At the DFT-PBE level, TlCa3F4 (P4/mmm, no. 123) shows a formation energy per atom of -2.99 eV/atom.